DFT results

At the TPSSh level, Sn3PbSe2Te2 [Imm2] (remark: doubtful: it includes the strain energy of another functional's geometry) shows an alloy formation enthalpy from the I41/amd parent compounds Pb2SeTe and Sn2SeTe of 3.563 meV/atom.
According to hybrid DFT (HSE06), SnPb3Se2Te2 [Imm2] (remark: doubtful: it includes the strain energy of another functional's geometry) has an alloy formation enthalpy from the I41/amd parent compounds Pb2SeTe and Sn2SeTe of 2.978 meV/atom.